Calculated properties

compound	symmetry	case	theory	remark	result
monoclinic HfO2	P21/c, No. 14	Sc–N complex (Sc_Hf–N_O), charge +1, spin 1/2, on the O site with 3 Hf at a mean 2.08 Å, about C1 symmetry, nucleus: N with 1 O at 1.39 Å, 1 Sc at 2.13 Å and 1 Hf at 2.22 Å, part of the defect and with the most spin	DD-PBE0 on HSE06 geometries	-	isotropic ¹⁴N hyperfine coupling a 31.5 MHz; axial ¹⁴N hyperfine coupling b (A∥ = a + 2b) 40.2 MHz; quadrupole coupling eQVzz/h of ¹⁴N -7.31 MHz; net spin on the atom (in its Voronoi cell) 0.786 electrons
wurtzite AlN	P63mc, No. 186	vacancy–Ge complex (v_Al–Ge_Al), charge +1, spin 3/2, about Cs symmetry, nucleus: N with 1 Ge at 1.81 Å and 2 Al at 1.85 Å, 3.41 Å from the atom with the most spin	PBEsol on HSE06 geometries	-	isotropic ¹⁴N hyperfine coupling a 6.77 MHz; axial ¹⁴N hyperfine coupling b (A∥ = a + 2b) 4.29 MHz; quadrupole coupling eQVzz/h of ¹⁴N 1.55 MHz; net spin on the atom (in its Voronoi cell) 0.282 electrons
wurtzite GaN	P63mc, No. 186	vacancy–Mn complex (v_N–Mn_Ga), charge 0, spin 5/2, about Cs symmetry, nucleus: N with 4 Ga at 1.94 to 1.97 Å, 3.16 Å from the atom with the most spin	r²SCAN on HSE06 geometries	in a test radical the isotropic part was over 25% off the all-electron value	isotropic ¹⁴N hyperfine coupling a 2.16 MHz; axial ¹⁴N hyperfine coupling b (A∥ = a + 2b) 0.39 MHz
hexagonal La2O3	P-3m1, No. 164	N–N complex (N_O–N_O), charge +2, spin 1, on the O site with 6 La at a mean 2.73 Å and the O site with 4 La at a mean 2.39 Å, about Cs symmetry, nucleus: N with 1 N at 1.26 Å and 6 La at 2.69 to 3.08 Å, part of the defect and with the most spin	DD-PBE0 on HSE06 geometries	-	isotropic ¹⁴N hyperfine coupling a 7.65 MHz; axial ¹⁴N hyperfine coupling b (A∥ = a + 2b) -10.6 MHz; quadrupole coupling eQVzz/h of ¹⁴N 0.20 MHz; net spin on the atom (in its Voronoi cell) 0.841 electrons
cubic BN	-	C–C complex (C_N–C_N), charge -1, spin 1/2, about C2v symmetry, nucleus: N with 4 B at 1.55 to 1.58 Å, 2.56 Å from the atom with the most spin, mean of 4 alike	DD-PBE0 on HSE06 geometries	-	isotropic ¹⁴N hyperfine coupling a 1.71 MHz; axial ¹⁴N hyperfine coupling b (A∥ = a + 2b) 0.76 MHz; quadrupole coupling eQVzz/h of ¹⁴N -0.23 MHz; net spin on the atom (in its Voronoi cell) 0.011 electrons
diamond (C)	-	N–Mg complex (N_C–Mg_C), charge +1, spin 1, about C3v symmetry, nucleus: N with 3 C at 1.49 Å and 1 Mg at 1.80 Å, part of the defect, 3.02 Å from the atom with the most spin	r²SCAN on HSE06 geometries	in a test radical the isotropic part was over 25% off the all-electron value	isotropic ¹⁴N hyperfine coupling a -1.49 MHz; axial ¹⁴N hyperfine coupling b (A∥ = a + 2b) -0.02 MHz
Si2N2O	Cmc21, No. 36	Cr on the Si site (Cr_Si), charge -2, spin 2, about C1 symmetry, nucleus: N with 2 Si at 1.65 Å and 1 Cr at 2.02 Å, 2.02 Å from the atom with the most spin	DD-PBE0 on HSE06 geometries	-	isotropic ¹⁴N hyperfine coupling a -2.89 MHz; axial ¹⁴N hyperfine coupling b (A∥ = a + 2b) 0.24 MHz; quadrupole coupling eQVzz/h of ¹⁴N -1.39 MHz; net spin on the atom (in its Voronoi cell) 0.043 electrons
beta-Si3N4	P63/m	Hf on Si's site next to O on N's site, charge 0, spin 1/2, on the N site with 3 Si at a mean 1.73 Å, about Cs symmetry, nucleus: N with 3 Si at 1.73 to 1.75 Å, 3.21 Å from the atom with the most spin	HSE06	this charge is never the stable one	isotropic ¹⁴N hyperfine coupling a 20.0 MHz; axial ¹⁴N hyperfine coupling b (A∥ = a + 2b) 1.20 MHz; quadrupole coupling eQVzz/h of ¹⁴N -2.18 MHz; field-gradient asymmetry η 0.25; net spin on the atom (in its Voronoi cell) 0.044 electrons; net s spin on the atom (in its PAW sphere) 0.006 electrons